DFT results

Ti2SiGe in C2/m, +1% biaxial strain in the (100) plane, other dimensions held by WC => density of states within about 0.2 eV of the Fermi energy 0.582 states/eV per atom
Mo3V2Ta in I4/mmm by PET-MAD-S 1.6 (machine-learned potential) => bulk modulus 173 GPa
Heusler AlCo2Nb in Fm-3m, -1% uniaxial strain along [001] by DFT (PBEsol) => net magnetization 0.50 μ_B/atom; vs measured: unstrained AlCo2Nb (Fm-3m): saturation moment per atom = 0.338 μB (at 4.2 or 5 K)
Al5PtNiCo2Ru in Amm2 by HSE06 hybrid DFT => E_f -0.72 eV atom⁻¹
Bi2CdSr2 in Cmc21 by HSE06 hybrid DFT (remark: doubtful: it includes the strain energy of another functional's geometry) => E_f -0.84 eV atom⁻¹
Cs2FeBrF6 in I4/mmm, +2.4% uniaxial strain along [110] by DFT-LDA => highest spin magnetic moment among all atomic sites 4.030 μ_B
2H-VS2 in P63/mmc, +1.2% shear strain between [1-100] and [0001] by rev-vdW-DF2 => net magnetization 0.25 μ_B/atom
HfPd2In in P4/mmm, -0.8% biaxial strain in the (001) plane by DFT-LDA => calculated bandgap energy 0.00 eV; vs measured: unstrained HfPd2In (Heusler, Fm-3m): band gap = 0 eV (a metal, no gap)
BaDyO6I in P312 by HSE06 hybrid DFT => highest spin magnetic moment among all atomic sites 4.911 μ_B
NiFe2Mn in P4/mmm, -0.8% biaxial strain in the (001) plane by DFT (PBEsol) (remark: doubtful) => strain component in the direction normal to (001) 0.749 %
Ga5Al3Ca2 in Amm2, +1% biaxial strain in the (010) plane by HSE06 hybrid DFT => calculated bandgap energy 0.00 eV
BaSeCl in C2/m by DFT (PBEsol) => me* 1.12 m0
C4H12Br4FeN in F-43m by SevenNet-l3i5+D3(BJ) (machine-learned potential) => softest optical mode frequency at q = 0 (negative if unstable) 38.35 1/cm
Hg4CdS3Te2 in Imm2 by DFT (PBEsol) => softest optical mode frequency at q = 0 (negative if unstable) 14.26 1/cm
Au3PdSn3 in R-3 by PET-OMat-S (machine-learned potential) => bulk modulus 58 GPa
FeNbTi3 in C2/m, at 8 GPa by r2SCAN meta-GGA => calculated bandgap energy 0.00 eV
Al2La4O in I4/mmm by DFT (PBEsol) => elastic modulus C33 70.96 GPa, elastic modulus C44 2.69 GPa, Voigt-Reuss-Hill Poisson ratio ν_VRH 0.391
Cu3Au2Ca2 in C2/m, -1.2% uniaxial strain along [001] by BEEF-vdW => calculated bandgap energy 0.00 eV
3R-CuYO2, +3% biaxial strain in the (0001) plane by r2SCAN meta-GGA => calculated Eg (direct) 2.894 eV
PtZrS4 in P2/m, +1% uniaxial strain along [001] by TASK => calculated bandgap energy 1.19 eV
WIn6O12 in R-3, +3.6% uniaxial strain along [0001], other dimensions held by r2SCAN meta-GGA => calculated bandgap energy 2.29 eV
C6H2Cl2N2O in P212121, on the lattice of C6H2Br2N2O by r2SCAN+D3(BJ) => mean nearest-neighbour distance 1.317 Å, avg. 1NN shell distance (Cl site) 1.712 Å
HfNbCGe in P-3m1 by r2SCAN meta-GGA => density of states within about 0.2 eV of the Fermi energy 0.364 states/eV per atom
RhIn2 in Fddd by r2SCAN meta-GGA => density of states within about 0.4 eV of the Fermi energy 0.478 states/eV per atom
Au2Cu2Ni5 in Immm, +1% biaxial strain in the (001) plane by PBEsol+DMFT => calculated bandgap energy 0.00 eV
ZnInGaSe3Te in P1, +1.2% uniaxial strain along [100] by DFT (PBEsol) => mean atomic volume 27.0 Å^3/atom
Pd5VTe in P4/mmm, +0.75% uniaxial strain along [001] by DFT (PBEsol) => mean transverse normal strain -0.287 %
InLi2Ce in Fm-3m by r2SCAN meta-GGA => density of states within about 0.2 eV of the Fermi energy 1.637 states/eV per atom, Fermi velocity averaged over the Fermi surface 0.651 10⁵ m/s, spin polarisation of the electronic states near the Fermi level 89.59 %, highest spin magnetic moment among all atomic sites 1.004 μ_B
TiRuNiSi3 in R3m, on the lattice of WRuNiSi3 by r2SCAN meta-GGA => density of states within about 0.2 eV of the Fermi energy 0.452 states/eV per atom
CdHgMg2Te4 in P3m1 by HSE06 hybrid DFT => E_f -0.73 eV atom⁻¹
SnPSe in Pnna by rev-vdW-DF2 => hole effective mass (harmonic mean over directions) 0.451 m0
Ag8SF6 in R-3 by HSE12s => calculated bandgap energy 1.25 eV